DFT (LDA) predicts that polar orthorhombic (Pca21) ZrO2 with La on 6.25% of the cation sites and compensating vacancies on 1.56% of the O sites (Zr30La2O63 SQS (one configuration), (001) film, in-plane strain -1% biaxial, single domain, long axis labelled 1, polarization axis labelled 3 with its sense taken from the fluorite parent) (remark: not checked against measurements) has a substrate-clamped piezoelectric constant d33,f in the out-of-plane direction of -4.54 pm/V.